First-principles data

## InGaZnO4 (amorphous, quench rate = 270 K/ps), metal atom (of those within 4 Å) whose 1s level changes most at interstitial H (charge +1)
LAK ΔSCF on r2SCAN geometries results
remark: not checked against measurements; a learned potential made the glass; without the cell's charged background, about 0.2 eV higher per unit of positive charge; some sites include a lasting rearrangement of the glass
highest zinc 2p binding-energy shift among the 12 sites occupied by zinc, with that element's mean in the defect-free film taken as zero: 1.10 eV
mean shift in Zn 2p core-electron binding energy (ΔCEBE) across the 4 sites whose first coordination shell is 3 O, measured from the Zn average in the defect-free film: 0.63 eV
mean shift in Zn 2p core-electron binding energy (ΔCEBE) across the 7 sites whose first coordination shell is 4 O, measured from the Zn average in the defect-free film: 0.26 eV